Computed values

bare NiSi(010), in the setting Pnma, whose b is the shortest axis, surface Si atom (bonded to 4 Ni and Si, and to C of the adsorbate; level with the adsorbate-free surface's top heavy atom; one of 2 alike) beside reacted hexafluorobutadiene (split into C4F5 (on Ni and Si) and F (on Si)), coverage 0.89 per nm² / r²SCAN+rVV10 (remark: the thin slab distorts; the surface is metastable, as it has a lower form; other products may be lower) / d_min(Si–Ni): 2.30 Å / largest bonded Si–Ni distance: 2.36 Å / bond length d(Si-Si): 2.54 Å / Si(surface)-C(adsorbate) bond distance: 1.98 Å